Calculated properties

r²SCAN predicts that Ir7Al in Fm-3m has a density of states within about 0.4 eV of the Fermi energy of 0.747 states/eV per atom.
PBEsol+U gives a TiTaO<sub>4</sub>(001) slab in P2/c, #13 (5.0 Å slab) a magnetization M of 0.2 μB per atom.